Simulation summary

A suspended (100)-oriented film, 1.79 nm in thickness, of NiSi2 (Fm-3m, #225) (13 atomic layers, Si-terminated on both sides, T = 300 K, transport along [001]) was studied in PBEsol on rescaled r2SCAN geometries (remark: not checked against measurements), where its ballistic conductance divided by width (Gb/W) equals 14.6 G₀/nm, its ballistic conductance per unit area equals 0.630 ×10¹⁵ S/m², its ballistic conductance per area normalized to the bulk value equals 1.14 and its conductivity relative to bulk at the same constant relaxation time equals 1.11.
A free-standing 1.06 nm thick (100) film of TiN (Fm-3m) (5 atomic layers, 300 K, current along [011]) was studied in PBEsol on rescaled r2SCAN geometries (remark: not checked against measurements), where its ballistic conductance divided by width (Gb/W) equals 17.5 G₀/nm, its ballistic conductance per unit area equals 1.29 ×10¹⁵ S/m², its ballistic conductance per area normalized to the bulk value equals 1.02 and its conductivity relative to bulk at the same constant relaxation time equals 0.947.